Within r²SCAN, the (112̄0) face of hexagonal TaVN₂ [P6̄m2] (4.3 Å film) is found to have an electron work function of 4.08 eV.
Within GGA-PBEsol, the (112̄0) face of rhombohedral CuInO₂ (copper indium oxide) [R3m] (5.1 Å film) is found to have an electron work function of 4.73 eV.
Li at the Fe position in a sheet of FeS (iron(II) sulfide) (25% Li) was studied in LDA, where its electron work function equals 5.02 eV.
Within GGA-PBE, the (001) face of orthorhombic HfZrN₂ [Pmmn] (5.5 Å film) is found to have an electron work function of 3.51 eV.
The (010) face of orthorhombic ZrTa₂C₃ [Immm] (9.1 Å film) was studied in r²SCAN, where its electron work function equals 3.29 eV.
The (110) face of tetragonal Sn₃Si [I4̄2d] (8.4 Å film) was studied in LDA, where its electron work function equals 4.58 eV.
Within GGA-PBEsol, the (010) surface of Zr2PtNi [Amm2] (5.1 Å film) is found to have an electron work function of 3.93 eV.
The (110) face of orthorhombic Ti₂TaAl₃ [Pmmm] (4.6 Å film) was studied in GGA-PBEsol, where its electron work function equals 4.59 eV.
Within rev-vdW-DF2, a two-dimensional crystal of rhombohedral GeBi₂S₂Te₂ [R3m] (2 layers) (remark: doubtful) is found to have an electron work function of 5.52 eV.
Within GGA-PBE, Sb substituting for Ge in a sheet of GeS (5.56% Sb) (remark: doubtful) is found to have an electron work function of 3.82 eV.
Within SCAN, the (101̄1) face of rhombohedral B₆P (boron subphosphide) [R3̄m] (9.5 Å film) is found to have an electron work function of 5.90 eV.
The (110) surface of CsCl-type LiAg [Pm-3m] (6.7 Å film) was studied in GGA-PBE, where its electron work function equals 3.63 eV.
Within r²SCAN, the (11-20) surface of AgCu2 [P-3m1] (6.7 Å film) is found to have an electron work function of 4.19 eV.
Within GGA-PBEsol, the (101) face of tetragonal Hf₂Ga [I4/mcm] (4.2 Å film) is found to have an electron work function of 3.99 eV.
Within SCAN, a two-dimensional crystal of TaWS₄ is found to have an electron work function of 6.02 eV.
The (101) surface of Zr2Si [I4/mcm] (4.1 Å film) was studied in GGA-PBE, where its electron work function equals 2.99 eV.
Within GGA-PBEsol, a (10-10) film of Ta2NbP3 (about 10 Å thick ({11-20} on the underlying hexagonal axes)) is found to have an electron work function of 4.24 eV.
The (110) face of tetragonal PbBi [P4/mmm] (4.9 Å film) was studied in GGA-PBEsol, where its electron work function equals 3.57 eV.
The (110) face of tetragonal CoNiSi₂ [P4/mmm] (9.8 Å film) was studied in GGA-PBEsol, where its electron work function equals 4.84 eV.
Within GGA-PBEsol, a two-dimensional crystal of TaPtS₄ is found to have an electron work function of 5.17 eV.
The (110) face of CuAu-type NiPt (17.1 Å film) was studied in GGA-PBEsol, where its electron work function equals 5.44 eV.
The (110) surface of PtNiGeSi [P4mm] (9.5 Å film) was studied in GGA-PBEsol, where its electron work function equals 4.90 eV.
Within GGA-PBEsol, a neutral Ga vacancy in a sheet of GaGeTe (24-atom cell) (remark: doubtful) is found to have an electron work function of 4.67 eV.
The (110) face of cubic NiCuAl [F4̄3m] (3.9 Å film) was studied in GGA-PBE, where its electron work function equals 4.45 eV.